Calculated properties

With vdW-DF2, we obtain for the (311) surface of L12 Pt3Sn (Pm-3m) (6.0 Å film) a DOS within ~0.2 eV of EF of 0.684 states/eV per atom. With DFT-HSE06, we obtain for CaNbIr2Zn (F222, No. 22) a calculated electronic band gap of 0.0 eV.